Simulation summary

compound & case & functional & Ag-C distance (center to ligand) [Å] \\
\hline
gaseous Ag(CNMe) & name: (methyl isocyanide)silver & ωB97X-D3(BJ) & 2.305 \\